{"compound": "F occupying the oxygen site in amorphous 1:3:6 In-Ga-Zn oxide", "system": "averaged over sites, EF = CBM, ½F2 and ½O2 references", "method": "DFT-HSE06", "remark": "a learned potential made the glass; not checked against measurements; some of its traps are shallow in r2SCAN, and may ionise in a larger cell", "formation energy in charge state -1 [eV]": 0.48}